Crystal & Symmetry & Theory & Result \\
\hline
orthorhombic Ca2Ag5Al4 & No. 69 & r²SCAN & optical reflectivity R at 450 nm 53 %; optical reflectivity R at 550 nm 61 %; optical reflectivity R at 633 nm 64 %; optical reflectivity R at 650 nm 66 % \\
orthorhombic MoPt2Si3 & No. 26 & r²SCAN & plasma energy ħω_p 3.63 eV; root-mean-square Fermi velocity 6.47 ×10⁵ m/s; resistivity–mean free path product (ρλ) 25.0 ×10⁻¹⁶ Ω m²; lowest plasma frequency ωp 2.55 eV; maximum plasma frequency 4.20 eV; best-axis ρλ 19.5 ×10⁻¹⁶ Ω m² \\
rhombohedral SrNi2Cu & No. 160 & r²SCAN & Vzz at the Sr nucleus -9.26 ×10²¹ V/m²; strontium electric field gradient (EFG) asymmetry parameter 0.00; Sr quadrupolar coupling constant CQ (absolute value) 68.3 MHz; highest ν_NQR(Sr) 11.4 MHz; Vzz at the Cu nucleus 5.84 ×10²¹ V/m²; copper electric field gradient (EFG) asymmetry parameter 0.00 \\
monoclinic NbV6Mo2 & No. 12 & r²SCAN & density of electronic states at εF 1.20 per eV per atom \\
hexagonal Pu3Cl3F5 & No. 189 & r2SCAN+U & total magnetic moment per atom 1.5 μB/atom \\
orthorhombic Sc3Pd4Al4 & No. 71 & r²SCAN & width of the hyperbolic region 0.00 eV; mean imaginary part of the interband dielectric function from 800 to 2500 nm 41 \\
NbCoSn & F-43m & r²SCAN & first-order pressure coefficient of the electronic gap 5.1 meV/GPa; calculated band-gap deformation potential dE_g/d ln V -0.86 eV; calculated direct band gap deformation potential ∂Eg,dir/∂ln V -0.74 eV; bulk modulus (K) 169 GPa \\
monoclinic Tl2MgPu3O12 & No. 12 & r²SCAN & electron band mass 8.10 m₀ \\
monoclinic C6H6Cl2FeN2S2 & No. 15 & r2SCAN+rVV10 & 11 component of the elastic stiffness tensor in Voigt notation 37.4 GPa; 12 component of the elastic stiffness tensor in Voigt notation 6.7 GPa; 13 component of the elastic stiffness tensor in Voigt notation 22.0 GPa; 22 component of the elastic stiffness tensor in Voigt notation 37.2 GPa; 23 component of the elastic stiffness tensor in Voigt notation 9.5 GPa; 33 component of the elastic stiffness tensor in Voigt notation 26.5 GPa \\
orthorhombic V2Pt & No. 69 & r²SCAN & bulk modulus (K) 146 GPa \\
tetragonal Ag2AuZn5 & No. 139 & r²SCAN & Au–Zn nearest-neighbor distance 2.70 Å; Zn–Zn nearest-neighbor distance 2.70 Å; Ag–Zn nearest-neighbor distance 2.75 Å \\
orthorhombic Sr2AuIn3 & No. 69 & r²SCAN & Sr-4d N(EF) per eV per Sr atom 0.37; Au-5d N(EF) per eV per Au atom 0.080; In-5s N(EF) per eV per In atom 0.017; In-5p N(EF) per eV per In atom 0.46 \\